Simulation summary

Crystal	Space group	System	Theory	Average lattice thermal conductivity at 300 K from the Boltzmann transport equation with a machine-learned potential [W/(m K)]	BTE-calculated κ_latt in the direction of easiest heat flow at 300 K (ML interatomic potential) [W/(m K)]	Boltzmann-transport lattice thermal conductivity κl along the poorest-conducting direction at 300 K from a machine-learned force field [W/(m K)]	κph anisotropy ratio (max/min, 300 K, MLFF + BTE)	Tr(κL)/3 of the isotope-pure crystal at 300 K from the phonon Boltzmann equation with an ML interatomic potential [W/(m K)]	Mode-averaged relative phonon linewidth ⟨Γ/ω⟩ (MLFF + BTE, 300 K) [%]
LiAlC	F-43m	temperature: 300	Boltzmann equation in PET-MAD (on a structure that the potential relaxed and DFT didn't)	46.20	46.20	46.2	1.00	46.70	1.1